Simulation summary

IrFeTi2 (P4/mmm) | r²SCAN | volume: 14 Å³ per atom
Ru3Fe2Si (P-3m1) | r²SCAN | largest atomic moment: 3.21 μB | magnetisation: 0.00 T | size of the spin polarisation at Fermi level: 0.00 % | lead of parallel spins over the best other order: -60 meV per magnetic atom